DFT results

D022 VPt3 (I4/mmm)
functional: r²SCAN
remark: without LO-TO splitting
ω_max(Γ): 193 cm⁻¹

Ta2WVC4 (Cmmm)
functional: MACE-MPA-0 (machine-learned potential)
remark: without LO-TO splitting
ω_max(Γ): 713 cm⁻¹

ScZrS (P4/nmm)
functional: GGA-PBEsol
remark: without LO-TO splitting
ω_max(Γ): 371 cm⁻¹

SnHgSe2 (P63mc)
functional: r2SCAN+rVV10
remark: without LO-TO splitting
ω_max(Γ): 197 cm⁻¹

chalcopyrite MgSiAs2 (I-42d), ε_biax = +3% in the (001) plane, all other strains zero
functional: HSE06
remark: without LO-TO splitting
ω_max(Γ): 380 cm⁻¹

NbTaMo4 (Cmmm)
functional: SevenNet-l3i5 (machine-learned potential)
remark: without LO-TO splitting
ω_max(Γ): 216 cm⁻¹

InGa4P2As3 (R3m)
functional: r²SCAN
remark: without LO-TO splitting
ω_max(Γ): 374 cm⁻¹

HfWSe2Te2 (P3m1)
functional: rVV10
remark: without LO-TO splitting
ω_max(Γ): 242 cm⁻¹

Nb3VC2Si2 (Pm)
functional: SevenNet-l3i5 (machine-learned potential)
remark: without LO-TO splitting
ω_max(Γ): 601 cm⁻¹

TaTi2AlB8 (P6/mmm)
functional: GGA-PBEsol
remark: without LO-TO splitting
ω_max(Γ): 908 cm⁻¹

Zr2AgAuZn2 (P-6m2)
functional: GGA-PBEsol
remark: without LO-TO splitting
ω_max(Γ): 229 cm⁻¹

RbMgBi (P4/nmm)
functional: r²SCAN
remark: without LO-TO splitting
ω_max(Γ): 245 cm⁻¹

VRhSb (F-43m), at 5 GPa
functional: HSE06
remark: doubtful: the cells may be in different spin or electronic states, so their differences needn't come from the stated change; without LO-TO splitting
ω_max(Γ): 205 cm⁻¹

MoNbV4 (F-43m)
functional: PET-OMat-S (machine-learned potential)
remark: without LO-TO splitting
ω_max(Γ): 398 cm⁻¹

NiIn (P6/mmm), on the lattice of CuIn
functional: GGA-PBEsol
remark: without LO-TO splitting
ω_max(Γ): 220 cm⁻¹

AuZn5 (P-62m), under 7.5 GPa
functional: GGA-PBEsol
remark: without LO-TO splitting
ω_max(Γ): 234 cm⁻¹